Simulation summary

1. SiMe3(NHSiMe3) adsorbed on Ru(0001), with a quarter layer of O in hcp hollows (2×2), not dissociated, surface concentration 0.99E14 cm-2: rev-vdW-DF2 (remark: not checked against measurements) adsorption energy (negative if bound) -1.11 eV
2. symmetrical tilt grain boundary (30-34)[1-210] in hcp rhenium: DFT-r2SCAN (remark: may depend on the cell's size) distance from the centre of the largest interstitial void to the nearest atomic nucleus 2.05 Å
3. loss of one H atom from adsorbed CH3CH2CH2 to the Al/Sc-terminated Al3Sc(111) surface, leaving CH3CH2CH* and H*: harmonic transition-state theory on optB88-vdW//rev-vdW-DF2 (remark: the same calculation in rev-vdW-DF2 missed its lab check on barriers) lg(k_fwd/s⁻¹) at 200 °C 4.3, lg(k_fwd/s⁻¹) at 300 °C 5.8, lg(k_fwd/s⁻¹) at 400 °C 6.9, log10 of the backward rate constant in site⁻¹ s⁻¹ at 300 °C and unit coverages 1.7
4. adatom of Sb on free-standing pentagonal monolayer PdSe2: DFT-HSE06 (remark: such sites, shapes and spins missed their lab check) Sb atom height h relative to the outer atomic plane of the sheet at charge 0 1.03 Å, Bader (QTAIM) charge of the Sb atom, q = 0 0.71 e, net magnetic moment from spin at q = -1 0.0 Bohr magnetons, d_min(Sb–Se) in charge state -1 2.57 Å, Sb atom height h relative to the outer atomic plane of the sheet at charge -1 1.17 Å, Bader (QTAIM) charge of the Sb atom, q = -1 0.82 e